Calculated properties

formula, symmetry, system, functional, remark, result, expt.
2H-WTe₂, -, -, GW (G0W0@PBEsol), -, calculated band gap 1.09 eV, "WTe2 (1T'): band gap = 0.06 eV (monolayer, film, epitaxial, approximate, spin-orbit gap, STS and ARPES)"
In₂Na₂S₃, "C2/m, #12", (010) in-plane biaxial strain of +1.6%, PBE0@PBE, -, calculated smallest direct gap 2.760 eV, -
SiO₂, "P6₂22, #180", +1% uniaxial strain parallel to [11̄00], r²SCAN, -, "energy relative to the unstrained cell 0.496 meV/atom; uniaxial stress, positive in tension 1.339 GPa", -
MgZn3O4, P3m1, -, rigid-ion Morse (force field), -, volume 11.7 Å³/atom, -
HfGe₃, "I4/mmm, #139", -, r²SCAN, -, volume 18.4 Å³/atom, -
MnMo₂Si, "Fm3̄m, #225", -, MACE-MPA-0 (machine-learned potential), not the ground state, volume 13.4 Å³/atom, -
Na₄BN₂Cl, "P4/mmm, #123", -, HSE06@PBE, -, calculated band gap 2.04 eV, -
ordered Mg₀.₇₅Hg₀.₂₅S₀.₂₅Te₀.₇₅, "Pmm2, #25", -, GGA-PBEsol, -, mean electron mass 0.15 m_e, -